According to r2SCAN+rVV10, fluorinated wurtzite ZnO(0001), with 5.6 bridging F per nm², after adsorbing 7.4 HF per nm² (1.08 nm² cell) (remark: a rebuilt layer, which a real surface needn't reach; the polar slab has an unscreened field) has a highest occupied level of the slab's upper half (relative to vacuum) of -6.54 eV and a lowest unoccupied level of the slab's upper half (relative to vacuum) of -4.79 eV. According to r2SCAN + one-dimensional multiphonon theory with HSE06 coupling, Nb_Si in β-Si₃N₄ (net spin 2 μB at charge -1 and 1 μB at charge -2) (remark: such values missed their lab check badly, and real capture can be far faster) has a direct multiphonon capture cross-section at 300 K (electron capture at charge -1) of 1.3e-17 cm². At the ωB97M-V//ωB97X-D3(BJ) level, the gas-phase dissociative ionization e⁻ + Co(CO)(NO)(CNMe) → Co(CO)(NO)⁺ + CNMe + 2 e⁻ (CNMe: methyl isocyanide) (remark: not checked against measurements; spin-contaminated) shows a thermochemical threshold energy at 0 K of 8.66 eV. At the HSE06 on r2SCAN geometries level, an In atom (bonded to 6 O; 2.75 Å from the defect) at interstitial H (charge +1; as a hydroxyl; nearest metals Zn at 2.3 Å, In at 2.5 Å, Zn at 2.6 Å, In at 2.6 Å and In at 2.8 Å) in a-In–Ga–Zn–O with cation ratio In:Ga:Zn = 2:2:1 (remark: such values missed their lab check, which had only other elements; a learned potential made the glass) shows a quadrupole coupling C_Q of ¹¹⁵In of -200 MHz.